First-principles data

Q: What does RPBE//rev-vdW-DF2 give for the dissociation of adsorbed (CH3)2NNH2 into adsorbed CH3N(CH2)NH2 and H on F-precovered Mo(110) (10.7 F atoms per nm²) (surface cell area 1.12 nm²) (remark: the layer rearranges into a higher form than its reference, and a lower one may exist; the layer has a lower arrangement that the search missed; the barrier may be too high, as the path starts above the reactants' lowest state)?
A: The transition-state energy relative to the adsorbed reactant is 0.93 eV.

Q: What does HSE06 give for the H(P) defect in cubic BP (relaxed off-site H configuration, +2 charge state) (remark: from a small supercell, whose images affect the defect strongly)?
A: The shortest H–B distance among the neighbors of H and of its initial site is 1.25 Å, the radial force constant for the shortest H–B contact (counting B atoms neighbouring H or its unrelaxed site) is 14.1 eV/Å², the H–B distance for the 2nd to 4th nearest B atoms among the neighbors of H and of its initial site is 2.63 Å and the H–B bond-stretching force constant (2nd to 4th closest B atoms among the neighbours of H and of its original site) is -0.5 eV/Å².

Task: estimate the r²SCAN with semicore states result for a Zn atom (bonded to 4 O at 1.96 to 2.07 Å) in amorphous GaZnO_x (Ga/Zn = 1/1) (defect-free, melt-quenched sample 4) (remark: such values missed their lab check; a learned potential made the glass).
Answer: ⁶⁷Zn quadrupole coupling C_Q (eQV_zz/h) 22.1 MHz

Task: estimate the LAK on r²SCAN geometries result for a Ga atom (bonded to 4 O; to 5 O without the defect; 2.93 Å from the defect) at interstitial H (charge +1; as a hydroxyl; nearest metals Ga at 2.4 Å, Ga at 2.6 Å, Ga at 2.9 Å, Ga at 2.9 Å and In at 3.1 Å) in amorphous InGaO_x (In/Ga = 1/5) (remark: such values missed their lab check; a learned potential made the glass; includes a lasting rearrangement of the glass).
Answer: ⁷¹Ga NMR quadrupolar coupling parameter C_Q 23.1 MHz

Q: What does r²SCAN give for Mg on Al's site next to interstitial Cu in alpha-Al2O3 (space group R-3c) (in its lowest form at each charge) (remark: not checked against measurements)?
A: The minimum principal component of the elastic dipole tensor for q = 0 (positive = expansive) is 18.2 eV, the intermediate eigenvalue of the elastic dipole tensor in charge state 0 (positive for lattice expansion) is 18.2 eV and the maximum eigenvalue of the elastic dipole tensor Pij for q = 0 (positive = expansive) is 27.7 eV.

Task: estimate the r²SCAN result for an O atom (bonded to 4 Ga; 3.62 Å from the defect) at interstitial H (charge +1; as a hydroxyl; nearest metals Ga at 2.4 Å, Ga at 2.4 Å, Ga at 2.8 Å, Zn at 3.0 Å and Ga at 3.1 Å) in In-Ga-Zn oxide (amorphous, 1:4:1 metal atomic ratio) (remark: such values missed their lab check; a learned potential made the glass).
Answer: ¹⁷O quadrupolar coupling constant C_Q 3.09 MHz and ηQ 0.45

Q: What does r²SCAN give for the Ge(Zr)-Ti(Zr) associate in monoclinic ZrO2 (space group No. 14) (charge -2, atom: Ge with 3 O at 1.92 to 2.02 Å, part of the defect)?
A: The QTAIM atomic charge of Ge in the ground state is 1.45 e.

Q: What does r²SCAN molecular dynamics give for the recoil ejection of SiF2 from the surface of α-cristobalite SiO2(101) with 4.9 F per nm², then modified (O replaced by 2 F: 0.6 per nm²) (recoil: 17.87 eV to whole SiF2, direction: outward normal, Si-O bonds to surface: 2, depth of group's Si below highest atom: 1.00 Å, cell: 1.63 nm², temperature: 0 K, one trajectory)?
A: The SiF2O desorption angle, measured from the normal as it comes clear is 36 °, the in-plane centre-of-mass kinetic energy of the SiF2O group as it comes free is 0.36 eV, the KE_rot + KE_vib of SiF2O as it clears the surface is 1.61 eV, the substrate kinetic energy as SiF2O escapes from the surface is 4.09 eV and the Δr_max of the slab atoms as the ejected SiF2O comes clear is 0.74 Å.

Q: What does LDA give for wurtzite AlN with Mg on 6.25% of the cation sites and compensating vacancies on 2.08% of the N sites (stress-free, one quasi-random Al45Mg3N47 cell, uniform polarization reversal through the layered hexagonal structure) (remark: the same calculation in r2SCAN+rVV10 missed its lab check; real films switch at far lower fields)?
A: The intrinsic coercive field from max. dE/dP along the path, forward switching is 23.3 MV/cm and the Ec,int from the path's maximum slope, backward direction is 23.1 MV/cm.

Task: estimate the rev-vdW-DF2 result for atomic H on Al–Ir-terminated IrAl(110) in the presence of 11.7 preadsorbed H per nm² (surface cell area 1.02 nm²).
Answer: Bader net charge Q_ads -0.21 e, adsorbate-induced work function change -0.17 eV and top harmonic vibrational frequency of the adsorbed species 1979 cm⁻¹

Q: What does optB88-vdW//rev-vdW-DF2 give for the reaction SiCl4* → SiCl3* + Cl* on Si-terminated tetragonal WSi2(112) precovered with 14.5 Si per nm² (1.24 nm² cell) (remark: not checked against measurements; an adsorbed state may be short-lived; the surface itself rearranges; the search may have missed a lower arrangement of the layer)?
A: The energy change of the surface reaction, each species adsorbed on its own is -2.08 eV.

Q: What does RPBE on r²SCAN geometries give for Rh migration by the vacancy mechanism in HfN (space group Fm-3m) (on N's site, paired with a vacancy of N) (remark: not checked against measurements; activation energies built on it missed their lab check)?
A: The migration barrier in all three dimensions is 2.98 eV and the highest transition-state energy among the impurity hops, referenced to the ground-state impurity–vacancy complex is 2.38 eV.

Q: What does LAK on r²SCAN geometries give for an In atom (bonded to 5 O; 2.58 Å from the defect) at interstitial H (charge -1; as a hydroxyl; nearest metals Zn at 2.3 Å, In at 2.6 Å, Ga at 2.8 Å, In at 2.9 Å and Zn at 3.0 Å) in amorphous In-Ga-Zn oxide (In:Ga:Zn = 5:1:3) (remark: such values missed their lab check, which had only other elements; a learned potential made the glass; it may ionize in a larger cell; metals trap two of the electrons, and in HSE06 such forms are almost never as stable as charge +1)?
A: The C_Q(¹¹⁵In) is -190 MHz.

Q: What does r²SCAN molecular dynamics give for a lattice O atom given an initial recoil energy in InGaZnO4 (layered, Ga/Zn-ordered structure, axes b < a < c, bonded to 3 In and 1 Zn, 182-atom cell at 0 K, kicked along [0.04 1 0.49], 31° from pointing at a bonded neighbour, on a line that passes 1.1 Å from the O atom 2.6 Å ahead, one trajectory after a recoil of 20.6 eV)?
A: The final PKA displacement is 3.4 Å.

Q: What does r²SCAN+rVV10 give for the band of the Mo-O stretch of O bonded to Mo and W (one mode per cell) at the reacting site after the step MoOCl4 → MoOCl3* + Cl* on bare (110)-oriented W (cell area 1.1 nm²) (remark: not checked against measurements; the product may have lower forms)?
A: The IIR per cell (E ⊥ surface) is 0.3 km/mol.

Task: estimate the PW6B95-D3(BJ)//ωB97X-D3(BJ) result for the gas-phase ligand exchange CoCl2 + Si2H6 → CoHCl + SiH3SiH2Cl (remark: not checked against measurements; the saddle lies below the separated products).
Answer: transition-state enthalpy relative to the free reactants at 298 K for the quartet pathway 37.5 kJ mol⁻¹